DFT results

Calculations on the reaction Ru(EtCp)(dmpd)* → Ru(dmpd)* + (EtCp)* on Ru(0001) precovered with 1.3 (EtCp) per nm² (1.59 nm² cell, dmpd: 2,4-dimethylpentadienyl) with rev-vdW-DF2 (remark: this method missed its lab check on clean surfaces' barriers; DFT didn't follow the whole path; the saddle is mainly another motion than the bond's breaking; the clean surface's value is doubtful) yield a difference in gas-referenced transition-state energy between the covered and clean surfaces (covered − clean) of 0.54 eV.

With RPBE//rev-vdW-DF2, we obtain for the reaction MoCl$_{4}$* + Zn* → MoCl$_{3}$* + ZnCl* on Mo(110) precovered with 14.3 Zn per nm² (surface cell area 1.12 nm²) (remark: the clean surface's value is doubtful) a difference in gas-referenced transition-state energy between the covered and clean surfaces (covered − clean) of 3.66 eV.

Calculations on the reaction CH$_{3}$OH* + Cl* → CH$_{3}$O* + HCl* on Ir(111) precovered with 7.8 Cl per nm² (surface cell area 1.03 nm²) with rev-vdW-DF2 (remark: this method missed its lab check on clean surfaces' barriers; the barrier may be too high, as the path starts above the reactants' lowest state; the layer rearranges into a higher form than its reference, and a lower one may exist; the search may have missed a lower arrangement of the layer; it binds differently on the clean surface) yield a difference in gas-referenced transition-state energy between the covered and clean surfaces (covered − clean) of 0.89 eV.